{"formula": "ZnSb2", "sg": "No. 96", "xc": "r2SCAN+rVV10", "principal EFG component Vzz at Sb [10²¹ V/m²]": -28.13, "asymmetry parameter of the electric field gradient at the antimony site": 0.77, "¹²¹Sb NQR frequency ν2 (±3/2 ↔ ±5/2) [MHz]": 101.42}